Q: What does r²SCAN give for B₃As₂Sb (I4̄m2, #119) (+4.5% shear strain between [001] and [110])?
A: The nearest-neighbor distance averaged over all atoms is 2.101 Å, the shortest B nearest-neighbour distance is 2.078 Å and the longest B–X distance (X = first-shell neighbor) is 2.245 Å.

Task: estimate the r²SCAN result for RhV₂Si₂ (P4/mbm, #127) (on the lattice of Ti2RhSi2).
Answer: nearest-neighbor distance averaged over all atoms 2.441 Å and mean V-site bond distance (CN = 15) 2.912 Å

Task: estimate the r²SCAN result for ZnMg₃O₄ (P3m1, #156) (+1.5% biaxial strain in the (0001) plane, other dimensions held).
Answer: nearest-neighbor distance averaged over all atoms 1.989 Å, shortest O nearest-neighbour distance 1.982 Å and longest O–X distance (X = first-shell neighbor) 2.003 Å

Q: What does r²SCAN give for PtPdGeSi (Pmc2₁, #26) (on the lattice of CoPtGeSi)?
A: The nearest-neighbor distance averaged over all atoms is 2.383 Å and the mean Pd-site bond distance (CN = 10) is 2.595 Å.

Q: What does r²SCAN give for Sn₂Sc₂La₂N (I4/mmm, #139) (on the lattice of La2Sc2Ge2N)?
A: The nearest-neighbor distance averaged over all atoms is 2.567 Å and the mean Sn-site bond distance (CN = 9) is 3.112 Å.

Task: estimate the r²SCAN result for AlCuPdIr (F4̄3m, #216) (+1% uniaxial strain along [110], other dimensions held).
Answer: nearest-neighbor distance averaged over all atoms 2.586 Å, shortest Cu nearest-neighbour distance 2.588 Å and longest Cu–X distance (X = first-shell neighbor) 2.603 Å

Q: What does HSE give for RuRb₄O₄ (C2/m, #12) (+3.38% shear strain between [100] and [010])?
A: The nearest-neighbor distance averaged over all atoms is 2.287 Å, the shortest Ru nearest-neighbour distance is 1.879 Å and the longest Ru–X distance (X = first-shell neighbor) is 1.882 Å.

Task: estimate the r2SCAN+rVV10 result for SrPbCu2O2Se2 (P3m1) (on the lattice of SrPbCu2O2S2).
Answer: nearest-neighbor distance averaged over all atoms 2.112 Å and mean Se-site bond distance (CN = 3) 2.325 Å

Task: estimate the GGA-PBEsol result for Sn₃Pb₇ (C2/m, #12) (on the lattice of In7Sn3).
Answer: nearest-neighbor distance averaged over all atoms 3.221 Å and mean Pb-site bond distance (CN = 12) 3.331 Å

Task: estimate the r²SCAN result for TiPdGe (P-62m) (+1% uniaxial strain along [11-20], other dimensions held).
Answer: nearest-neighbor distance averaged over all atoms 2.568 Å, shortest Ge nearest-neighbour distance 2.483 Å and longest Ge–X distance (X = first-shell neighbor) 2.740 Å

Q: What does r²SCAN give for Co3PtSi4 (R3) (on the lattice of Co3NiSi4)?
A: The nearest-neighbor distance averaged over all atoms is 2.278 Å and the mean Pt-site bond distance (CN = 13) is 2.547 Å.

Task: estimate the GGA-PBEsol result for Al₂SrH₂ (P3̄m1, #164) (on the lattice of SrGa2H2).
Answer: nearest-neighbor distance averaged over all atoms 1.885 Å and mean radius of the first coordination shell around the aluminum site 1.720 Å